{"compound": "Cs2CaCl2I2", "space_group": "I4/mmm", "system": "(100)-oriented surface, 8.1 Å thin film", "method": "r2SCAN", "E_vac − E_CBM [eV]": 1.14}
{"compound": "PbSnS2", "space_group": "P-3m1", "system": "(10-10)-oriented surface, 4.7 Å thin film", "method": "PBEsol", "E_vac − E_CBM [eV]": 4.04}
{"compound": "NaTl2CrCl6", "space_group": "P-3m1", "system": "(10-10)-oriented surface, 6.0 Å thin film", "method": "PBEsol", "E_vac − E_CBM [eV]": 4.08}
{"compound": "HgTlCl", "system": "(100)-cut slab, ~9 Å thick, indexed on the ordered crystal's axes, outermost Cl replaced by I", "method": "SCAN+rVV10", "E_vac − E_CBM [eV]": 4.09}
{"compound": "Ag2GeS3", "space_group": "P21/c", "system": "(001)-oriented surface, 11.7 Å thin film", "method": "r2SCAN", "E_vac − E_CBM [eV]": 3.73}
{"compound": "Cs2OsCl5Br", "space_group": "I4mm", "system": "(100)-oriented surface, 3.6 Å thin film", "method": "HSE06", "E_vac − E_CBM [eV]": 4.40}
{"compound": "Al2PAs", "space_group": "I-42d", "system": "(110)-oriented surface, 7.9 Å thin film", "method": "r2SCAN", "E_vac − E_CBM [eV]": 4.19}
{"compound": "Cs2TeI4", "space_group": "I4/mmm", "system": "(101)-oriented surface, 12.9 Å thin film", "method": "HISS", "E_vac − E_CBM [eV]": 2.97}
{"compound": "Sc2V3O8", "space_group": "C2/m", "system": "(100) surface, 9.9 Å film", "method": "r2SCAN", "E_vac − E_CBM [eV]": 1.27}
{"compound": "WMo4S4Se6", "system": "freestanding sheet", "method": "HISS", "remark": "doubtful", "E_vac − E_CBM [eV]": 4.26}
{"compound": "Ru2GeSi", "space_group": "P21", "system": "(001)-oriented surface, 9.5 Å thin film", "method": "LAK", "E_vac − E_CBM [eV]": 4.49}
{"compound": "Ga3P2As", "space_group": "Cc", "system": "(010)-oriented surface, 17.5 Å thin film", "method": "r2SCAN+D4", "E_vac − E_CBM [eV]": 4.11}
{"compound": "Mn2TiS4", "space_group": "Cm", "system": "(010)-oriented surface, 4.8 Å thin film", "method": "r2SCAN", "remark": "doubtful", "E_vac − E_CBM [eV]": 5.27}
{"compound": "BaCu2Se2", "space_group": "P-3m1", "system": "(11-20)-oriented surface, 6.3 Å thin film", "method": "HSE06", "E_vac − E_CBM [eV]": 2.01}
{"compound": "zinc blende AlAs", "system": "(110)-oriented surface, 16.1 Å thin film", "method": "r2SCAN", "E_vac − E_CBM [eV]": 4.25, "measured": "AlAs (F-43m): electron affinity = 3.5 eV (300 K)"}
{"compound": "SrMnZrN3", "system": "(110)-cut slab, with a thickness of about 9 Å, orientation given in the ordered crystal's own axes", "method": "PBEsol", "E_vac − E_CBM [eV]": 2.87}
{"compound": "LaFI2", "space_group": "P63/mmc", "system": "freestanding sheet, 4 ML", "method": "rVV10", "E_vac − E_CBM [eV]": 3.94}
{"compound": "Th2S2SeH2", "space_group": "R-3m", "system": "freestanding sheet, 2 ML", "method": "TASK", "E_vac − E_CBM [eV]": 4.02}
{"compound": "BaCa3Ge2", "space_group": "Pmc21", "system": "(110)-oriented surface, 8.6 Å thin film", "method": "TM", "E_vac − E_CBM [eV]": 2.25}
{"compound": "BaTa2O6", "space_group": "P-31m", "system": "(11-20)-oriented surface, 10.7 Å thin film", "method": "BEEF-vdW", "E_vac − E_CBM [eV]": 3.29}
{"compound": "Cu2SiS3", "space_group": "Cmc21", "system": "(100)-oriented surface, 10.8 Å thin film", "method": "PBEsol", "E_vac − E_CBM [eV]": 3.66}
{"compound": "KLi2Sb", "system": "(010)-cut slab, ~14 Å thick, indexed on the ordered crystal's axes, outermost Li replaced by In", "method": "HSE06", "E_vac − E_CBM [eV]": 3.16}
{"compound": "BaAgSb", "space_group": "I41md", "system": "(100)-oriented surface, 4.7 Å thin film", "method": "PBEsol", "E_vac − E_CBM [eV]": 1.76}
{"compound": "GeAs2", "system": "neutral Ge-on-As antisite (Ge_As) (site 4 of 4) in a sheet, 48-site supercell", "method": "HISS", "E_vac − E_CBM [eV]": 4.71}